With r2SCAN+rVV10, we obtain for an F atom (bonded to Mo; F-Mo 1.85 Å) of intact adsorbed MoF6 on pristine GaN(10-10) (surface concentration Γ = 1.01 nm⁻²) a vertical distance above the highest heavy atom of the adsorbate-free surface of 3.6 Å.